Computed values

Q: What does r2SCAN meta-GGA give for a neutral Ga vacancy (V_{Ga}) (next to 4 P) in Ga2InAlP3As (Pm) (32-atom host supercell, chemical potentials taken from the elemental phases) (remark: doubtful: it includes the strain energy of another functional's geometry)?
A: The formation energy is 4.66 eV.

Q: What does PBEsol+D3 give for the (11-20) surface of Pb3Ge2Si (P3m1) (9.0 Å film)?
A: The WF is 4.27 eV.

Q: What does DFT (PBEsol) give for CuZnO2 (Pmma)?
A: The lattice constant a is 5.515 angstrom, the lattice parameter b is 5.516 angstrom, the lattice parameter c is 3.571 angstrom, the crystal density is 4.919 g/cm3, the mean nearest-neighbour distance is 1.943 angstrom and the closest atom–atom distance is 1.936 angstrom.

Task: estimate the DFT (PBE) result for Zr incorporated on the Hf sublattice (Zr_{Hf}) in TiHfPb2O6 (Amm2) (1 of 4 replaced).
Answer: theoretical widest DOS gap near the Fermi level EF 2.814 eV and theoretical energy of the lowest unoccupied state relative to the highest occupied state 2.814 eV

Task: estimate the LAK result for ordered InP0.5As0.5 (Pm).
Answer: theoretical VBM–CBM gap 1.04 eV

Q: What does PET-OMat-S (machine-learned potential) give for a neutral S interstitial in ZnCd2SSe2 (Cm) (30-atom cell, from the pure elements)?
A: The formation energy is 1.09 eV.

Task: estimate the DFT (PBE) result for S substituting for P (next to 3 Ga and 1 In) in CuPt-ordered InGaP2 (R3m) (1 in 14).
Answer: theoretical widest DOS gap near the Fermi level EF 0.388 eV and theoretical energy of the lowest unoccupied state relative to the highest occupied state 0.000 eV
Experiment gives undoped InGaP2 (CuPt-ordered, R3m) a band gap of 1.8 eV (298 K, spontaneously ordered sample, approximate value).

Q: What does AM05 give for Sb incorporated on the Sn sublattice (Sb_{Sn}) in antiperovskite SnSr3O (Pm-3m) (1 of 7 replaced) (remark: doubtful: it includes the strain energy of another functional's geometry)?
A: The energy of substitution is -0.40 eV.

Q: What does HSE06 hybrid DFT give for ilmenite NaSbO3?
A: The theoretical VBM–CBM gap is 4.65 eV.
Experimentally, it has a band gap of 3.6 eV (ilmenite).

Task: estimate the DFT (PBE) result for a Ga2InAs2Sb(11-20) slab (P3m1) (slab thickness = 8.5 Å).
Answer: ionization energy 4.77 eV

Task: estimate the EAM (force field) result for PtAlMo6 (Pm-3).
Answer: bulk modulus K 231 GPa

Task: estimate the DFT (PBEsol) result for FeTeS (Pmn21).
Answer: alloy formation enthalpy from the Pnnm parent compounds FeTe2 and FeS2 88.70 meV/atom